Calculated properties

Sr4Ni3Bi8 (P-4m2, #115); r2SCAN+rVV10; average volume of strontium atoms by Bader partitioning 20.2 Å^3; average volume of nickel atoms by Bader partitioning 16.8 Å^3; average volume of bismuth atoms by Bader partitioning 37.9 Å^3
Sr4Ag2Ga (R-3m, #166); DFT (r2SCAN); shortest Sr–Ag distance 3.30 Å; shortest Sr–Ga distance 3.30 Å
Na2NiOsO6 (P2_1/c, #14); r2SCAN+U; calculated smallest direct gap 1.30 eV; calculated energy gap including spin-orbit interaction 1.13 eV
Rb3Y2AcTe6 (C2/m); r2SCAN+rVV10; mean Bader effective charge Q_B of Rb 0.78 e; mean Bader effective charge Q_B of Y 1.90 e; mean Bader effective charge Q_B of Ac 1.91 e; mean Bader effective charge Q_B of Te -1.34 e
CrSbS2 (R-3m, #166); DFT (r2SCAN); Re ε_r at 633 nm wavelength 7.4; imaginary permittivity ε″ at 633 nm 10
Ca2Pd4ZnGe3 (P-4m2, #115); DFT (r2SCAN); average volume of calcium atoms by Bader partitioning 13.9 Å^3; average volume of palladium atoms by Bader partitioning 21.8 Å^3; average volume of zinc atoms by Bader partitioning 15.1 Å^3; average volume of germanium atoms by Bader partitioning 18.9 Å^3
TiNbSi2Sb2 (P4mm); DFT (r2SCAN); ρλ figure of merit along the worst transport axis 53.3 ×10⁻¹⁶ Ω m²
CuPd2Te6 (P-31m); r2SCAN+rVV10; Re ε_r at 633 nm wavelength -25; imaginary permittivity ε″ at 633 nm 19
CaGdAgF6 (P-6, #174); DFT (r2SCAN); volume 12.9 Å³ per atom
Ca2La2Sb2N (I4/mmm, #139); r2SCAN+rVV10; Re ε_r at 633 nm wavelength 11; imaginary permittivity ε″ at 633 nm 4.5
TaCoRhCu (Pmmm, #47); DFT (r2SCAN); Re ε_r at 633 nm wavelength 12; imaginary permittivity ε″ at 633 nm 41
Na2CaCdF6 (P21/c); DFT (r2SCAN); hole effective mass along the a axis 3.9 m₀; hole mass along the b-axis 4.0 m₀
La3RhIr (C2/m, #12); DFT (r2SCAN); density of electronic states at ε_F 0.62 per eV per atom
Sr3Ni2PuO9 (P-3m1); r2SCAN+U; net magnetization 0.27 μB per atom
SrCa4La (P4/mmm, #123); DFT (r2SCAN); daylight transmittance of a 10 nm film 54 %; width of the energy range where the principal components of Re ε differ in sign 0.00 eV; mean imaginary part of the interband dielectric function from 800 to 2500 nm 33
K2GaAs2 (P21/c); r2SCAN+rVV10; hole mass along the b-axis 1.0 m₀; hole effective mass at 9° from the a axis 3.2 m₀; hole effective mass at 9° from the normal to the ab plane 6.0 m₀
Ba2Rh4InSn3 (P-4m2, #115); DFT (r2SCAN); shear elastic modulus 26.6 GPa; Young's modulus 72.7 GPa; lateral contraction ratio ν 0.36; ρ_calc 8.25 g/cm3; bulk modulus (K) 89.7 GPa; A^U 0.46
Co2RhTa4Se12 (C2/m, #12); r2SCAN+rVV10; main component V_zz of the EFG tensor at Co -5.23 ×10²¹ V/m²; EFG asymmetry parameter η at the Co site 0.49; magnitude of the Co quadrupole coupling constant 53.1 MHz; highest nuclear quadrupole resonance frequency of cobalt 11.1 MHz; main component V_zz of the EFG tensor at Rh 8.94 ×10²¹ V/m²; EFG asymmetry parameter η at the Rh site 0.80
CuAuGa (P42/mmc); DFT (r2SCAN); interband ε_2 at 0.5 eV 22; interband ε_2 at 0.75 eV 32; interband ε_2 at 1 eV 35; interband ε_2 at 1.25 eV 30; interband ε_2 at 1.5 eV 20; interband ε_2 at 2 eV 23
RbNbSe3 (Cmc2_1, #36); r2SCAN+rVV10; interband ε_2 at 0.5 eV 0.63; interband ε_2 at 0.75 eV 0.85; interband ε_2 at 1 eV 5.7; interband ε_2 at 1.25 eV 7.5; interband ε_2 at 1.5 eV 4.6; interband ε_2 at 2 eV 10
MgZr2Pt2 (P4/mbm, #127); DFT (r2SCAN); λ at the reflectance dip 480 nm; R at the reflectance dip 47 %
Cu8AlSi2 (Immm, #71); DFT (r2SCAN); absorption cross section per unit volume of a small sphere in water from 400 to 700 nm 21 μm²/μm³; absorption cross section per unit volume of a small sphere in water from 700 to 1350 nm 3.4 μm²/μm³
CsRbNaP (P-3m1, #164); r2SCAN+rVV10; E above hull 1 meV atom⁻¹; atomization energy per atom 1.95 eV/atom; ρ_calc 3.21 g/cm3
PbSnS3 (Pnma, #62); r2SCAN+rVV10; volume 23.5 Å³ per atom